{"compound": "Y₃AuZn₂", "space_group": "#164", "system": "(112̄0) facet, film thickness 12.5 Å", "method": "HSE06", "theoretical bandgap [eV]": 0.00}
{"compound": "cotunnite HfO2", "space_group": "Pnma", "system": "Lu substituting for Hf, 1 in 8", "method": "SOGGA11", "remark": "doubtful", "energy of substitution [eV]": 3.14}
{"compound": "La2CoAlO6", "space_group": "R-3", "method": "HISS", "electron effective mass [m0]": 1.25}
{"compound": "Zr2TiSnO8", "space_group": "Pmma", "method": "r2SCAN+rVV10", "remark": "doubtful: it includes the strain energy of another functional's geometry", "formation energy [eV per atom]": -3.16}
{"compound": "Mo6Ni7", "space_group": "R-3m", "system": "(10-11) surface, 4.0 Å film", "method": "HSEsol", "theoretical bandgap [eV]": 0.00}
{"compound": "SrAl₁₂", "space_group": "#12", "method": "PBEsol", "density of states within about 0.4 eV of the Fermi energy [states/eV per atom]": 0.423}
{"compound": "Mg2VI6", "space_group": "P-31m", "method": "r2SCAN+D3(BJ)", "net spin moment [μ_B/atom]": 0.33}
{"compound": "LiAgAl2S4", "space_group": "I-4", "system": "Sb substituting for S, 1 in 16", "method": "SOGGA", "remark": "doubtful: it includes the strain energy of another functional's geometry", "energy of substitution [eV]": 3.26}
{"compound": "PuRu2Si2", "space_group": "I4/mmm", "system": "La substituting for Pu, 1 in 5", "method": "PBEsol", "density of states within about 0.4 eV of the Fermi energy [states/eV per atom]": 1.524, "spin polarization near the Fermi level [%]": 65.62, "M_tot per cell [μ_B]": 20.53, "max. atomic spin moment ms [μ_B]": 4.851}
{"compound": "SrHOI", "space_group": "P63mc", "system": "(11-20) surface, 10.5 Å film", "method": "r2SCAN", "γ_surf [J/m2]": 0.32}
{"compound": "YPtZnAl₂", "space_group": "#107", "method": "vdW-DF2", "density of states within about 0.4 eV of the Fermi energy [states/eV per atom]": 0.507}
{"compound": "Ti₂VN₃", "space_group": "#11", "system": "(010) facet, film thickness 5.9 Å", "method": "r2SCAN", "E_vac − EF [eV]": 3.40}
{"compound": "V₄GeSiN₂", "space_group": "#187", "system": "neutral vacancy on the vanadium sublattice (site 2 of 2), 32 atoms per supercell, pure elements as reference", "method": "PBEsol", "E_f [eV]": 1.40}
{"compound": "Bi₄Sb₂Se₄Te₅", "space_group": "#8", "method": "SevenNet-0+D3(BJ) (machine-learned potential)", "formation energy [eV per atom]": -0.28}
{"compound": "Fe₃RhCo₂", "space_group": "#123", "system": "(110) facet, film thickness 4.0 Å", "method": "HSE06", "density of states within about 0.2 eV of the Fermi energy [states/eV per atom]": 0.307, "spin polarization near the Fermi level [%]": -14.95, "max. atomic spin moment ms [μ_B]": 3.458}
{"compound": "CaAuZn₃", "space_group": "#63", "method": "SevenNet-0 (machine-learned potential)", "bulk modulus B0 [GPa]": 59}